Computed values

## ordered Tl2Se2.5Te0.5 in No. 87
DFT (r2SCAN) results
formation enthalpy: -0.27 eV atom⁻¹